Simulation summary

- bare GaN (10$\bar{1}$0) substrate, surface Ga atom (bonded to 3 N, and to C of the adsorbate; 0.1 Å above the adsorbate-free surface's top heavy atom; one of 2 alike) beside reacted AlMe3 (split into CH3Al (on Ga and N) and 2 × CH3 (on Ga)), coverage 1.01 per nm²: PBEsol ΔSCF on r²SCAN+rVV10 geometries (remark: its lab check passed, but had no case like this; other products may be lower) Ga 2p3/2 core-level shift with respect to the substrate line 0.03 eV
- bare (010)-oriented β-Ga$_2$O$_3$ surface, surface Ga atom (bonded to 3 O, and to Cl of the adsorbate; 0.3 Å below the adsorbate-free surface's top heavy atom) beside reacted MoO2Cl2 (split into ClMoO2 (on Ga and O) and Cl (on Ga)), coverage 0.73 per nm²: PBEsol ΔSCF on r²SCAN+rVV10 geometries (remark: its lab check passed, but had no case like this; the surface is metastable, as it has a lower form; other products may be lower) Ga 2p3/2 core-level shift with respect to the substrate line 0.17 eV